Calculated properties

- Ca4 Sn1 Zn3 [R-3m]: PET-MAD-S 1.6 (machine-learned potential) (remark: without LO-TO splitting) highest-frequency Γ mode without LO–TO splitting 186 cm^-1
- Mg3PtAl3Ge2 [P-62m]: PET-OMAD-S (machine-learned potential) (remark: without LO-TO splitting) highest-frequency Γ mode without LO–TO splitting 345 cm^-1
- Pd2 S4 U1 [C2/c]: hybrid DFT (HSE06) (remark: doubtful) calculated largest E_g near the Fermi energy 1.538 eV
- Al1 Ge1 Sc1(010) surface [Cmcm], 19.6-Å-thick slab: DFT (LDA) calculated E_g 0.00 eV
- Sn2Ge3Si3 [Amm2], Al substituting for Sn, 1 in 8: DFT (r2SCAN) lattice constant a 4.091 angstrom, lattice parameter b 8.171 angstrom, c-axis length 11.62 angstrom, average distance from the dopant site to its 4 nearest neighbors 2.453 angstrom, relative change in volume per atom -1.127 %
- Nb1 Rh1 [Pmma], silver substituting for rhodium (site 1 of 2), on 1 of 12 sublattice sites: DFT (PBEsol) electronic DOS in a window of about ±0.4 eV centered on the Fermi energy 0.861 states/eV per atom
- Ca1 O2(010) surface [C2/c], 7.1-Å-thick slab: HISS (remark: doubtful: it includes the strain energy of another functional's geometry) γ_surf 1.35 J/m2
- Ta3Te4 [P63/m], (0001) surface, 5.3 Å film: hybrid DFT (HSE06) (remark: doubtful: it includes the strain energy of another functional's geometry) γ_surf 0.73 J/m2
- Rh4Co [R-3m], (10-11) surface, 9.2 Å film: DFT (r2SCAN) (remark: doubtful) vacuum work function 4.71 eV
- Ge4 Hf1 N8 Si1 [R3m], neutral germanium monovacancy (4-fold site), 28-atom host supercell: DFT (r2SCAN) largest on-site spin moment 0.634 μ_B
- B3 V1 [C2/m]: DFT (r2SCAN) lattice constant a 7.587 angstrom, lattice parameter b 2.941 angstrom, c-axis length 5.890 angstrom, density ρ 4.492 g/cm3, average nearest-neighbor distance ⟨d_NN⟩ 1.843 angstrom, conventional unit-cell parameter β 110.3 deg
- Cl2 Cu3 H6 O6 Zn1 [P-3m1], neutral oxygen monovacancy, 36-atom host supercell: B3LYP (remark: doubtful) calculated largest E_g near the Fermi energy 2.218 eV